MgCd2ZnO4 in Pm, No. 6 by DFT-r2SCAN -> CBM effective mass 0.19 mₑ
CoPt2Ni2Si4 in P3m1, No. 156, +0.5% uniaxial strain along [0001] by DFT-PBE -> electronic DOS in a window of about ±0.2 eV centered on the Fermi energy 0.491 states/eV per atom, strain energy per atom 0.126 meV per atom, stress along the uniaxial loading direction (positive for tension) 0.596 GPa
BaSrHfSnO6 in Pmmm, No. 47, +0.8% uniaxial strain along [010] by DFT-PBE (remark: doubtful) -> directionally averaged hole effective mass (harmonic mean) 1.185 mₑ
Cd4ZnS2Se3 in Imm2 by AM05 -> atomic volume 26.0 Å³ per atom
geikielite (magnesium titanium trioxide) in R-3, No. 148 by SevenNet-0 (machine-learned potential) -> E_f -3.00 eV atom⁻¹; vs experiment: formation enthalpy = -1572.6 kJ/mol, or -3.2598 eV/atom (trigonal, 298 K)
Ti3GeO8 in Cm, No. 8 by GFN1-xTB (tight binding) (remark: doubtful: it relaxed to a cell whose proportions differ from the given one's by over 8%) -> directionally averaged hole effective mass (harmonic mean) 1.157 mₑ
hexagonal zinc monosulfide, started as wurtzite by DFT-r2SCAN -> density 4.134 g/cm^3, mean nearest-neighbour (NN) spacing 2.333 Å, cell parameter a 3.805 Å, unit cell dimension c 6.245 Å, d_min(Zn–any atom) 2.333 Å; vs experiment: density = 4.09 g/cm³ (wurtzite 2H, X-ray density), a = 3.823, c = 6.256 Å (2H wurtzite, pure end member of linear composition fit)
BiFeO3 in R3c, on the lattice of BiNiO3 by DFT-PBE -> electronic DOS in a window of about ±0.2 eV centered on the Fermi energy 0.629 states/eV per atom, near-EF spin polarization -58.03 %, maximum site-projected spin moment 2.933 μ_B; vs experiment: unstrained BiFeO3 (perovskite, R3c): ordered moment = 3.7 μB (for Fe, neutron diffraction)
TaMoN2 in P-6m2 by PET-OMat-S (machine-learned potential) -> atomic volume 10.6 Å³ per atom
zincite (zinc monoxide) by PBE+D3(BJ) -> cell parameter a 3.255 Å, unit cell dimension c 5.256 Å, density 5.602 g/cm^3, mean nearest-neighbour (NN) spacing 1.984 Å, d_min(Zn–any atom) 1.984 Å; vs experiment: a = 3.25, c = 5.204 Å (bulk), density = 5.675 g/cm³ (zincite, 298 K, theoretical, from X-ray diffraction)
Bi2SbS3 in P-3m1 by PET-OMat-S (machine-learned potential) (remark: without LO-TO splitting) -> maximum zone-center phonon frequency (no LO-TO splitting) 209 cm^-1
Sc2InAlN4 in P4/mmm, No. 123 by GW (G0W0 from PBE) -> calculated E_gap 1.83 eV
NaSr2SiBr in P4mm, No. 99 by DFT (LDA) (remark: doubtful: it includes the strain energy of another functional's geometry) -> E_f -0.71 eV atom⁻¹
ordered Hf0.5Zr0.5N in P-6m2, No. 187, +0.5% uniaxial strain along [1-100] by DFT-PBE -> electronic DOS in a window of about ±0.2 eV centered on the Fermi energy 0.268 states/eV per atom, strain energy per atom 0.353 meV per atom, stress along the uniaxial loading direction (positive for tension) 2.131 GPa
CsRbPb2Br6 in P4/mmm, No. 123 by DFT-PBEsol -> cell parameter a 5.854 Å, unit cell dimension c 11.76 Å, density 4.585 g/cm^3, mean nearest-neighbour (NN) spacing 3.171 Å
BaSrRuTiO6 in F-43m, No. 216 by DFT-r2SCAN -> magnetic moment 0.20 μ_B/atom
ScGe2SbTe5 in P3m1, No. 156, -2% biaxial strain in the (0001) plane by rev-vdW-DF2 -> strain energy per atom 6.388 meV per atom, mean in-plane normal stress in the tension-positive convention -1.804 GPa
ZnTe in F-43m, -1.2% biaxial strain in the (001) plane by BLYP+D3 -> strain energy per atom 1.338 meV per atom, mean in-plane normal stress in the tension-positive convention -0.671 GPa
CaCd2ZnO4 in Pm, No. 6 by PBE+D4 -> calculated smallest valence-to-conduction band gap at the same k-point 0.727 eV
ordered In1.5Al0.5O3 in R3, No. 146, +1.2% biaxial strain in the (10-10) plane by PBE0@PBE -> calculated E_gap 3.67 eV
Al3P2As in P3m1, No. 156, -1.2% uniaxial strain along [0001] by GFN1-xTB (tight binding) -> atomic volume 21.3 Å³ per atom
Au5Ag in P2/m, No. 10, +1.2% biaxial strain in the (001) plane by DFT-PBE -> electronic DOS in a window of about ±0.2 eV centered on the Fermi energy 0.261 states/eV per atom, mean in-plane normal stress in the tension-positive convention 1.645 GPa
Ba3SrH6N2Se12 in P-6, No. 174, at 8 GPa by DFT-PBE -> atomic volume 19.7 Å³ per atom
Fe3Co10Pd in P3m1, No. 156 by DFT-r2SCAN (remark: doubtful: it includes the strain energy of another functional's geometry) -> E_f 0.08 eV atom⁻¹